First-principles data

crystal & method & remark & result \\
\hline
CCHCCHC* fragmentation step giving CCHC* + CHC* on an Ni(111) slab & harmonic transition-state theory on rev-vdW-DF2 & this method missed its lab check on barriers & log10 of the forward rate constant in s⁻¹ (200 °C) -1.6; log10 of the forward rate constant in s⁻¹ (300 °C) 1.1; log10 of the forward rate constant in s⁻¹ (400 °C) 3.0; log10 of the backward rate constant in s⁻¹ (300 °C, per site at unit coverages) 4.4 \\
the reaction SiCl2(CH3)2* → SiCl(CH3)2* + Cl* on W(110) & harmonic transition-state theory on RPBE//rev-vdW-DF2 & the reactant is unbound in this method, so this means little & log10 of the forward rate constant in s⁻¹ (200 °C) 5.6; log10 of the forward rate constant in s⁻¹ (300 °C) 6.8; log10 of the forward rate constant in s⁻¹ (400 °C) 7.6 \\
the reaction Mo(NH2)Cl* → MoCl* + NH2* on Mo/N-terminated β-Mo2N(001) & harmonic transition-state theory on optB88-vdW//rev-vdW-DF2 & the same calculation in rev-vdW-DF2 missed its lab check on barriers; the program warned about an electronic state & log10 of the forward rate constant in s⁻¹ (200 °C) 1.2; log10 of the forward rate constant in s⁻¹ (300 °C) 3.4; log10 of the forward rate constant in s⁻¹ (400 °C) 5.0 \\
the reaction CH3C(CH)CC(CH2)CH3* + O* → CH3C(CH)CC(CH)CH3* + OH* on Ru(10-11) & harmonic transition-state theory on r2SCAN+rVV10//rev-vdW-DF2 & the same calculation in rev-vdW-DF2 missed its lab check on barriers & log10 of the forward rate constant in s⁻¹ (200 °C, per site at unit coverages) -2.7; log10 of the forward rate constant in s⁻¹ (300 °C, per site at unit coverages) 0.2; log10 of the forward rate constant in s⁻¹ (400 °C, per site at unit coverages) 2.2; log10 of the backward rate constant in s⁻¹ (300 °C, per site at unit coverages) 0.9 \\